Computed values

- Ge5SSe3Te [R3m], at 6 GPa: MACE-MPA-0 (machine-learned potential) (remark: doubtful: this method may have relaxed the cell to another structure than the given one) frequency of the lowest Γ-point optical mode (negative values denote imaginary frequencies) 59.30 cm^-1